First-principles data

Ba2CaMgGe2 in No. 26 by r2SCAN meta-GGA → E_f -0.64 eV/atom
Mo3ReS4Se4 in No. 25 by PBEsol+DMFT → largest lasting magnetic moment of any d shell in the paramagnetic regime 0.117 Bohr magnetons, largest equal-time local magnetic moment of any d shell 1.743 Bohr magnetons
Y3Sc5S8 in R-3m, Bi substituting for Sc (site 1 of 3), 1 in 10 by DFT (PBEsol) → DOS near E_F (about ±0.4 eV) 0.458 states/eV per atom
Cu6BiSbTe8 in No. 38 by DFT (PBEsol) → volumetric mass density 6.549 g/cm³, mean nearest-neighbour distance 2.574 Å, length of lattice vector c 12.02 Å, mean Bi–neighbor distance (4 nearest neighbors) 2.930 Å, mean Sb–neighbor distance (4 nearest neighbors) 2.850 Å
GeSiO4 in No. 14, (001) face, d_slab = 7.0 Å by r2SCAN meta-GGA → mean nearest-neighbour distance 1.695 Å, z_max − z_min of the slab's atomic positions 6.497 Å, shortest interatomic distance 1.618 Å
Cs2MoCl4Br2 in No. 139, Ba at the Cs position (BaCs), on 1 of 8 sublattice sites by r2SCANh → theoretical width of the largest electronic gap close to E_F 1.300 eV, net magnetic moment of the simulation cell (spin only) 9 Bohr magnetons, largest local spin magnetic moment μ_spin 1.737 Bohr magnetons
In2PBi in No. 122 by r2SCAN meta-GGA → E_f -0.19 eV/atom
SrPtO3 in No. 63 by MACE-MPA-0 (machine-learned potential) → Hill shear modulus 58.19 GPa, Hill Young's modulus E_H 151.7 GPa, VRH Poisson's ratio 0.303, aggregate compressional wave velocity V_P 4.911 km/s, transverse elastic wave velocity in the polycrystal 2.609 km/s, θ_D^el 370.6 K
ThS2 in Fm-3m, neutral Th vacancy, 48-atom cell, S-rich by MACE-MPA-0+D3(BJ) (machine-learned potential) → E_f 3.27 eV
SiGe in P1, neutral Si-on-Ge antisite (site 4 of 7), 28-atom cell, Si-rich by DFT (PBEsol) → E_f 0.04 eV
In3Te4 in R-3m, Sb substituting for In (site 1 of 2), 1 in 12 by r2SCAN+rVV10 → energy of substitution 0.90 eV
Pt2PdSn6 in No. 164, (10-10) face, d_slab = 15.7 Å by HSE06 hybrid DFT (remark: doubtful: it includes the strain energy of another functional's geometry) → γ_surf 0.80 J m⁻²
CoPt4Ni3Si8 in No. 6, Fe at the Pt position (FePt) (site 1 of 4), on 1 of 8 sublattice sites by r2SCAN meta-GGA → lattice constant a 5.293 Å, length of lattice vector b 3.438 Å, length of lattice vector c 11.61 Å, average distance from the dopant site to its 10 nearest neighbors 2.513 Å, relative variation of the volume per atom -1.653 %
VRu2Ga in No. 225, (110) face, d_slab = 4.2 Å by optB88-vdW → vacuum work function 4.98 eV
CdBe2SeS2 in No. 9 by r2SCAN meta-GGA → electron effective mass m* 0.43 m_e
Mg2AgGaS4 in No. 121 by DFT (PBEsol) → E_f -0.97 eV/atom
MgRuGa in No. 107, (110) face, d_slab = 11.2 Å by DFT (PBEsol) → vacuum work function 4.25 eV
RbSO4F in No. 2, P at the O position (PO) (site 4 of 4), on 1 of 16 sublattice sites by optPBE-vdW (remark: doubtful) → theoretical width of the largest electronic gap close to E_F 1.927 eV
SrRu2GeP in No. 107, Co at the Ru position (CoRu), on 1 of 10 sublattice sites by r2SCAN meta-GGA → DOS near E_F (about ±0.4 eV) 0.398 states/eV per atom
BaCuAs in No. 109, (110) face, d_slab = 7.8 Å by HSE06 hybrid DFT → theoretical minimum vertical band gap 1.083 eV
Sc3PdGa2, (101)-oriented slab, approximately 9 Å thick, {310} in cubic notation, with indium replacing the outermost gallium by r2SCAN meta-GGA → DOS near E_F (about ±0.2 eV) 0.756 states/eV per atom
Zr4Ta2C5 in No. 12 by DFT (PBEsol) → lowest optical-branch frequency at the BZ center (negative for an imaginary mode) 154.4 cm⁻¹
Co2AgCu in No. 139, (100) face, d_slab = 8.9 Å by r2SCAN meta-GGA → vacuum work function 4.30 eV
ScTiSi in No. 129, (001) face, d_slab = 21.5 Å by r2SCAN meta-GGA → γ_surf 1.06 J m⁻²